Simulation summary

Calculations on Ag₂AuCu₅ [No. 65] with vdW-DF-cx yield a density of states N(E) averaged over approximately EF ± 0.4 eV of 0.293 states/eV per atom.

With r2SCAN+SOC, we obtain for La6AsP3Se2 [C2] a density of states N(E) averaged over approximately EF ± 0.4 eV of 0.333 states/eV per atom and an alloy formation enthalpy from the Immm parent compounds La₃As₂Se and La₃P₂Se of 0.976 meV/atom.

With DFT-r2SCAN, we obtain for L12 Pt₃Cu [No. 221] (remark: doubtful) a density of states N(E) averaged over approximately EF ± 0.4 eV of 0.775 states/eV per atom.

Calculations on BaSr₂ZrAl₂O₉ [No. 164] (-0.5% (0001) biaxial strain) with DFT-HSE06 yield a density of states N(E) averaged over approximately EF ± 0.4 eV of 0.455 states/eV per atom, a strain energy Es of 0.568 meV/atom and an average of the two in-plane principal stresses (tension taken as positive) of -1.594 GPa.

Calculations on Ba₃FeNb₂O₉ [No. 164] with AM05+SOC yield a density of states N(E) averaged over approximately EF ± 0.4 eV of 0.345 states/eV per atom, a largest single-site spin moment (m_max) of 1.114 Bohr magnetons and a magnitude of the largest atomic orbital magnetic moment of 0.064 Bohr magnetons.

Calculations on SnGeTe3 [P-31m] with r2SCAN+rVV10 yield a density of states N(E) averaged over approximately EF ± 0.4 eV of 0.318 states/eV per atom.

Calculations on WRe₃S₆Te₂ [No. 156] with DFT-HSE06 yield a density of states N(E) averaged over approximately EF ± 0.4 eV of 0.340 states/eV per atom.

With r2SCAN+SOC, we obtain for Sr₄CoAu [No. 123] a density of states N(E) averaged over approximately EF ± 0.4 eV of 0.880 states/eV per atom, a largest single-site spin moment (m_max) of 1.339 Bohr magnetons and a magnitude of the largest atomic orbital magnetic moment of 0.059 Bohr magnetons.

With DFT (LDA), we obtain for Co₃Ni [No. 221] a density of states N(E) averaged over approximately EF ± 0.4 eV of 1.208 states/eV per atom, a spin polarization around the Fermi energy of -57.09 % and a largest single-site spin moment (m_max) of 1.616 Bohr magnetons.

With r2SCAN+D3(BJ), we obtain for MoWAu₁₀ [No. 12] a density of states N(E) averaged over approximately EF ± 0.4 eV of 0.491 states/eV per atom, a spin polarization around the Fermi energy of 10.57 % and a largest single-site spin moment (m_max) of 2.528 Bohr magnetons.

Calculations on In₄Sn [No. 12] with DFT-r2SCAN yield a density of states N(E) averaged over approximately EF ± 0.4 eV of 0.446 states/eV per atom.

As measured, Fe0.5Co0.5 (B2, Pm-3m) has an ordered moment of 3 μB (for Fe, ordered alloy, approximate value, polarised neutron diffraction). With TASK, we obtain for FeCo [No. 38] a density of states N(E) averaged over approximately EF ± 0.4 eV of 0.865 states/eV per atom, a spin polarization around the Fermi energy of -73.31 % and a largest single-site spin moment (m_max) of 2.772 Bohr magnetons.

With r2SCAN+SOC, we obtain for ScAgIn [No. 6] a density of states N(E) averaged over approximately EF ± 0.4 eV of 0.658 states/eV per atom.

With DFT-HSE06, we obtain for MnCoAs₄ [No. 10] a density of states N(E) averaged over approximately EF ± 0.4 eV of 0.106 states/eV per atom, a spin polarization around the Fermi energy of -36.18 % and a largest single-site spin moment (m_max) of 1.077 Bohr magnetons.

Calculations on LaNi₂Si₂ [No. 139] with DFT-HSE06 yield a density of states N(E) averaged over approximately EF ± 0.4 eV of 0.529 states/eV per atom and a maximum zone-centre vibrational frequency of the computational cell of 326.3 cm^-1.

Calculations on Zr4S2Se5Te [P3m1] (on the lattice of Sn4S2Se5Te) with r2SCAN+rVV10 yield a density of states N(E) averaged over approximately EF ± 0.4 eV of 0.201 states/eV per atom.

Calculations on Co₂SnPb₃ [No. 42] with WC yield a density of states N(E) averaged over approximately EF ± 0.4 eV of 0.861 states/eV per atom.

With HSE03, we obtain for ZrPt₈ [No. 139] a density of states N(E) averaged over approximately EF ± 0.4 eV of 0.707 states/eV per atom.

Calculations on Ta₂NbCN₂ [No. 40] (lattice fixed to that of Ta₂VCN₂) with DFT-r2SCAN yield a density of states N(E) averaged over approximately EF ± 0.4 eV of 0.223 states/eV per atom.

Calculations on MgTiAg4 [Cmmm] with DFT-PBEsol yield a density of states N(E) averaged over approximately EF ± 0.4 eV of 0.479 states/eV per atom.

With r2SCAN+SOC, we obtain for Al6N2P2SbAs [P1] a density of states N(E) averaged over approximately EF ± 0.4 eV of 0.048 states/eV per atom.

Calculations on La₂AlGe [No. 5] with DFT-r2SCAN yield a density of states N(E) averaged over approximately EF ± 0.4 eV of 0.797 states/eV per atom and a maximum zone-centre vibrational frequency of the computational cell of 267.6 cm^-1.

Calculations on Zr₈FeNiCo₂ [No. 89] with DFT-PBEsol yield a density of states N(E) averaged over approximately EF ± 0.4 eV of 1.221 states/eV per atom, a Hill shear modulus of 25.33 GPa, a polycrystalline Young's modulus (Hill) of 71.07 GPa, a maximum zone-centre vibrational frequency of the computational cell of 242.5 cm^-1, an alloy formation enthalpy from the I422 parent compounds Zr₄FeCo and Zr₄NiCo of 5.609 meV/atom and a νH of 0.403.

With DFT-PBEsol, we obtain for Nb8NiRu3 [C2/m] (remark: doubtful: it relaxed to a cell whose proportions differ from the given one's by over 8%) a density of states N(E) averaged over approximately EF ± 0.4 eV of 0.991 states/eV per atom, a Hill shear modulus of 41.84 GPa, a polycrystalline Young's modulus (Hill) of 118.1 GPa, a maximum zone-centre vibrational frequency of the computational cell of 246.0 cm^-1, an alloy formation enthalpy from the I4/mmm parent compounds Nb₂Ru and Nb₂Ni of 57.20 meV/atom and a νH of 0.411.

Calculations on YCl (yttrium monochloride) [No. 12] with optPBE-vdW yield a density of states N(E) averaged over approximately EF ± 0.4 eV of 1.126 states/eV per atom.

With r2SCAN+SOC, we obtain for Nb3CrC4 [Pm-3m] a density of states N(E) averaged over approximately EF ± 0.4 eV of 0.311 states/eV per atom, a largest single-site spin moment (m_max) of 2.521 Bohr magnetons and a magnitude of the largest atomic orbital magnetic moment of 0.013 Bohr magnetons.

With DFT-r2SCAN, we obtain for Pb₂PtSeS₂ [No. 15] a density of states N(E) averaged over approximately EF ± 0.4 eV of 0.307 states/eV per atom.

With DFT (LDA), we obtain for ScZr₂N₃ [No. 12] a density of states N(E) averaged over approximately EF ± 0.4 eV of 0.281 states/eV per atom.

With SCAN, we obtain for CrGe₂ [No. 69] a density of states N(E) averaged over approximately EF ± 0.4 eV of 0.219 states/eV per atom.

Calculations on Au₈Mn₃Cu [No. 12] with DFT-PBEsol yield a density of states N(E) averaged over approximately EF ± 0.4 eV of 0.412 states/eV per atom, a spin polarization around the Fermi energy of -24.41 %, a maximum zone-centre vibrational frequency of the computational cell of 217.2 cm^-1 and a largest single-site spin moment (m_max) of 3.884 Bohr magnetons.

With DFT-r2SCAN, we obtain for Ta₄Ni₃ [No. 191] a density of states N(E) averaged over approximately EF ± 0.4 eV of 0.860 states/eV per atom and a maximum zone-centre vibrational frequency of the computational cell of 327.4 cm^-1.

With DFT-PBEsol, we obtain for Ti₂CoRuPt₂Al₂ [No. 21] a density of states N(E) averaged over approximately EF ± 0.4 eV of 0.503 states/eV per atom, a spin polarization around the Fermi energy of 12.11 %, a Hill shear modulus of 75.93 GPa, a polycrystalline Young's modulus (Hill) of 203.4 GPa, a maximum zone-centre vibrational frequency of the computational cell of 383.8 cm^-1 and a largest single-site spin moment (m_max) of 0.636 Bohr magnetons.